At the r2SCAN+rVV10 level, Zr7Te6 [Immm, No. 71] shows an atomic volume of 23.9 Å^3/atom.
According to r²SCAN, Ni5Si [Cmmm, No. 65] has an atomic volume of 10.4 Å^3/atom.
At the r2SCAN+rVV10 level, Bi16Te23 [R3m, No. 160] shows an atomic volume of 35.4 Å^3/atom.
At the r²SCAN level, ScGaO3 [R-3, No. 148] shows an atomic volume of 10.6 Å^3/atom.
At the r2SCAN+rVV10 level, Li3GeS [R-3m] shows an atomic volume of 16.2 Å^3/atom.
According to r2SCAN+rVV10, LiBiTe2 [R-3m, No. 166] has an atomic volume of 29.3 Å^3/atom.
According to r²SCAN, RaPd5 [Pnma] has an atomic volume of 21.0 Å^3/atom.
According to r²SCAN, La4Pt6O19 [I23, No. 197] has an atomic volume of 12.8 Å^3/atom.
According to r²SCAN, Nb7Pd4Pt12Au4 [Cm, No. 8] has an atomic volume of 16.0 Å^3/atom.
According to r²SCAN, TaIr2 [Pnma, No. 62] has an atomic volume of 15.3 Å^3/atom.
According to r2SCAN+rVV10, GaAl3Te4 [P3m1] has an atomic volume of 31.0 Å^3/atom.
At the r²SCAN level, FeTiN2 [I4_1/amd, No. 141] shows an atomic volume of 9.5 Å^3/atom.